Crystal	Case	Theory	Remark	Morse-estimated fundamental ν$_{01}$ [cm⁻¹]
α-cristobalite SiO2(101) with 4.9 single silanols per nm²	band of the O-H stretch of hydrogen-bonded OH bonded to Si (the higher in wavenumber of 2 such; one mode per cell) at the reacting site after the step Ru(chd)(CO)3 → Ru(chd)(CO)2* + CO (chd = 1,3-cyclohexadiene), 1.6 nm² cell	r2SCAN+rVV10	such values missed their lab check in r2SCAN+rVV10; the product may have lower forms; rough for a hydrogen-bonded group	3566
hydroxylated (001) surface of monoclinic ZrO$_2$ with 7.5 bridging OH groups per nm²	band of the O-H stretch of hydrogen-bonded OH bonded to two Zr (the lower in wavenumber of 2 such; one mode per cell) at the reacting site after the step O-H* + MoO2Cl2 → O-MoO2Cl* + HCl, simulation cell of 1.1 nm²	r2SCAN+rVV10	such values missed their lab check in r2SCAN+rVV10; the product may have lower forms; rough for a hydrogen-bonded group	2916
(0001) surface of β-Si$_3$N$_4$ bearing 6.0 NH$_2$ and 6.0 NH per square nanometer	band of the N-H stretch of hydrogen-bonded NH2 bonded to Si (the higher in wavenumber of 2 such; one mode per cell) at the reacting site before the step N-Hf(NH2)(NMe2)2* + NH3 → N-Hf(NH2)2(NMe2)* + HNMe2 (earlier: Hf(NMe2)4 binds at N-H and loses NMe2 as HNMe2, then NH3 replaces the grafted group's NMe2 with NH2, releasing HNMe2), simulation cell of 1.5 nm²	r2SCAN+rVV10	such values missed their lab check in r2SCAN+rVV10; rough for a hydrogen-bonded group	3390
amorphous HfO$_2$ with 6.7 OH/nm²	band of the O-H stretch of weakly hydrogen-bonded OH bonded to two Hf (one mode per cell) at the reacting site after the step O-H* + SiMe3(NMe2) → O-SiMe3* + HNMe2, simulation cell of 1.2 nm²	r2SCAN+rVV10	such values missed their lab check in r2SCAN+rVV10; one small patch, and a learned potential made the glass; the product may have lower forms; rough for a hydrogen-bonded group	3608